Computed values

Formula  Space group  Case  Theory  Specific surface energy [J/m^2]
LaTcO2N  Pnma  (112) surface  DFT (r2SCAN)  1.16